[rev-vdW-DF2//r2SCAN+rVV10] pristine amorphous HfO2 surface, etch step *HfBr2 + HBr(g) → *HfBr2-Br + H (on 1 O) (HBr splitting its H-Br bond; once the site has reacted with 2 HBr), 1.19 nm^2 surface supercell (remark: not checked against measurements; a barrierless path may exist; a higher saddle may lie on the way; one patch of a glass that a learned potential made; other bonds change too; the product isn't quite the equation's): energy barrier for the back reaction = 1.33 eV
[HISS] Si DB with Si_2O backbonding near the HfSiO4/Si(001) interface, 0.6 Å into the Si from interface 2, the lower (001) face of Si against HfSiO4, total charge 0, reaction: Si• + H2O → Si-OH + H (remark: one path at one site in one model; the bonds that change differ from those named; the released atom ends up bonded, not free; the products have a lower arrangement; not checked against measurements): barrier height for the reverse reaction = 0.86 eV
[HSE06-D3(BJ)//r2SCAN+rVV10] Si(111) with every top Si atom bearing a single F, etch step (*Si)3SiF + H(g) → (*Si)2SiHF + *Si• (H• breaking the Si-Si back bond), 1.15 nm^2 surface supercell (remark: this method missed its lab check on barriers; its electronic state is in doubt; semilocal DFT tends to lower or remove radicals' barriers; the saddle may be that of another motion): energy barrier for the back reaction = 0.85 eV
[r2SCAN+rVV10] Si0.5Ge0.5(100)-(2×1) with its dimer atoms each bearing one Cl, etch step (*Si)SiCl3 + HCl(g) → *SiH + SiCl4(g) (HCl breaking the last Si-Si back bond; once the site has reacted with 2 Cl2), 1.22 nm^2 surface supercell (remark: this method missed its lab check on barriers; a barrierless path may exist; a higher saddle may lie on the way; includes the strain of a crowded layer; one random arrangement of the alloy; other bonds change too; the saddle covers only a later part of the step; the saddle covers only part of the step): energy barrier of the back reaction from the adsorbed products = 2.81 eV
[r²SCAN] a Si dangling bond (backed by three Si) near the interface of HfO2 on Si(001), 0.7 Å into the Si from interface 2, the lower (001) face of Si against HfO2, total charge 0, reaction: Si• + HCl → Si-Cl + H (remark: one path at one site in one model; the released atom ends up bonded, not free; the products have a lower arrangement; not checked against measurements): barrier height for the reverse reaction = 1.09 eV, total-energy change from initial to final state = -1.05 eV
[RPBE] dangling bond of a carbon antisite (top-layer silicon site, bonded to three carbon atoms) near the polar-face 4H-SiC–SiO2 interface of model 4, 0.9 Å into the 4H-SiC from interface 1, the Si face, (0001), of 4H-SiC against SiO2, total charge 0, reaction: C-H → bare C + H in a nearby bond (remark: one path at one site in one model; the products have a lower arrangement; the same calculation in HSE06 missed its lab check): barrier height for the reverse reaction = 1.00 eV, total-energy change from initial to final state = 3.37 eV
[r2SCAN+rVV10] α-cristobalite SiO2(101) with 4.9 single silanols per nm², etch step (*CH2)SiF2(CH3) + HF(g) + NH3(g) → *CH3 + NH3(g) + SiF3(CH3)(g) (HF breaking the last Si-C back bond, with NH3 as the proton's relay), 1.63 nm² cell (remark: this method missed its lab check on barriers; a higher saddle may lie on the way; the saddle covers only a later part of the step; the saddle covers only part of the step): energy barrier for the back reaction from the adsorbed product complex = 2.05 eV
[r2SCAN+rVV10] bare bixbyite In2O3(111), reaction Hf(NMe2)4 → Hf(NMe2)3* + NMe2* (dissociative adsorption), periodic surface cell, 1.78 nm² (remark: this method missed its lab check on barriers; a higher saddle may lie on the way; charge probably enters the slab's conduction band, so it's sensitive to the k-mesh and method; the saddle covers only a later part of the step): activation energy for the back reaction = 1.11 eV